Computed values

Within HSE06 ΔSCF on r²SCAN geometries, a complex of a missing O atom and a Ga dopant on a Mg site (V_O–Ga_Mg) in Mg1 O1 (charge +1, atom: Mg with 5 O at 2.02 to 2.08 Å, 2.2 Å from the defect) (remark: such values missed their lab check, which had only other elements; the frozen core may make Mg's shifts 10 to 20% too large) is found to have a core-level Mg 2p binding-energy shift (relative to the perfect crystal) of 0.43 eV.
A complex of a Ta dopant on a Zr site and a Mg dopant on a Zr site (Ta_Zr–Mg_Zr) in monoclinic ZrO₂ (charge -1, atom: Mg with 7 O at 2.01 to 2.61 Å, part of the defect) was studied in HSE06 ΔSCF on r²SCAN geometries (remark: such values missed their lab check, which had only other elements; the frozen core may make Mg's shifts 10 to 20% too large), where its core-level Mg 2p binding-energy shift (relative to Mg on Zr's site at charge -2) equals 0.16 eV.
A complex of a missing Ga atom and a Mg dopant on a Ga site (V_Ga–Mg_Ga) in Ga1 P1 (charge -2, atom: Mg with 4 P at 2.47 to 2.69 Å, part of the defect) was studied in PBEsol ΔSCF on r²SCAN geometries (remark: such values missed their lab check, which had only other elements; one k-point can split like atoms by about 0.3 eV; the frozen core may make Mg's shifts 10 to 20% too large), where its core-level Mg 2p binding-energy shift (relative to Mg on Ga's site at charge -1) equals 0.58 eV.